DFT results

orthorhombic CaIn5 intermetallic (space group Cmmm) by r²SCAN => elastic constant (C44) 18.0 GPa, elastic constant (C55) 15.5 GPa, elastic constant (C66) 18.2 GPa
orthorhombic MgSb2Se4 (space group Cmc21) by r²SCAN+rVV10 => electrons per atom (filled shells, Sb 5s) 1.9, band centre from the valence band top (filled shells, Sb 5s) -8.42 eV, electrons per atom (filled shells, Sb 5p) 2.5, electrons per atom (filled shells, Se 4p) 4.7, band centre from the valence band top (filled shells, Se 4p) -2.55 eV